| Compound | Method | Remark | Activation energy for diffusion along [0001] (including any defect formation energy) [eV] | Activation energy for diffusion along [4$\bar{5}$10] (including any defect formation energy) [eV] | Activation energy difference relative to bulk diffusion, along the easiest direction [eV] | Difference between grain-boundary and bulk activation energies plus segregation energy (lowest-barrier direction) [eV] |
|---|---|---|---|---|---|---|
| N diffusion along the Σ7 (21-30)[0001] symmetric tilt grain boundary in hcp Ru | DFT-r2SCAN | this method missed its lab check | 0.61 | 1.83 | -0.40 | -2.13 |